- Ba2SnTiO6 in P4/mmm, tetragonal, P = 2 GPa: rev-vdW-DF2 theoretical Eg^dir 2.072 eV
- CaGa2 in P63/mmc, hexagonal: PBE DOS within ~0.2 eV of EF 0.143 states/eV per atom